Simulation summary

With transition-state theory on r²SCAN+rVV10, we obtain for the reaction O-SiH3* + MeNH2 → O-SiH2(NHMe)* + H2 (co-reactant's ligand exchange; following O-H* + SiH3(NiPr2) → O-SiH3* + HNiPr2; the grafted Si is bonded to one O of the surface) on hydroxylated α-cristobalite SiO$_2$(101) (single silanols, 4.9 OH/nm²) (1.63 nm² supercell) (remark: this method missed its lab check on barriers; a higher saddle may lie on the way) a lg(k/s⁻¹) for passage over the barrier from the adsorbed state at 400 °C of 1.4.